Calculated properties

compound	space group	case	method	remark	total magnetic moment per atom [μB per atom]
CoMgO3	R-3	-	PBEsol+SOC	-	0.2
MnNiSe3	R-3	-	LDA	not the ground state	0.4
AuURbTe3	Cmcm	-	LDA	-	0.3
cubic GaPu3(311) surface	-	6.7 Å film	LDA	not the ground state	4.1
CoRh(10-10) surface	P-3m1	9.0 Å film	SOGGA	-	0.9
CrMoPt6	P-6m2	-	PBEsol	doubtful: two programs disagree under PBEsol	0.3
FeCa4O5(100) surface	I4/m	14.7 Å film	PBEsol	-	0.4
UGeTe(100) surface	I4/mmm	6.1 Å film	LDA	-	0.7
L12 Pt3Co(111) surface	-	6.6 Å film	optB86b-vdW	-	0.8
MnScCsBr6(11-20) surface	P312	3.4 Å film	r²SCAN	-	0.6
Ir6RuMnNb4	C2/m	-	HISS	-	0.2
RuTa	-	slab model of the (010) surface, about 10 Å thick, with Co for the outermost Ru	HSE06	-	0.4
Fe2Ge	-	(110) film, about 11 Å thick, with Co for the outermost Fe	LDA	-	1.2
ErSF	P4/nmm	(100) surface, 3.7 Å film	PBEsol	not the ground state	1.0
PdPtCo2(100) surface	P4/nmm	5.3 Å film	PBEsol	-	1.2
Co8Si	I4/mmm	-	AM05	-	1.2
AmI2(001) surface	P21/c	7.6 Å film	r2SCAN+SOC	-	2.3
TiCsTe2(001) surface	C2/c	11.8 Å film	r²SCAN	-	0.2
CoIr2Ru(110) surface	P4/mmm	3.8 Å film	PBEsol	doubtful	0.3
CuCaCl4	I4/mcm	-	HSE06	-	0.2
Mn3Sb	-	slab model of the (111) surface, about 9 Å thick, with Rh for the outermost Mn	PBEsol+SOC	-	0.9
V3SrO8	C2/m	-	HSE06	-	0.1
MnFe3Ni2	C2/m	-	BLYP+SOC	doubtful	0.8
Ni7Pd5(100) surface	C2/m	17.5 Å film	r²SCAN	-	0.6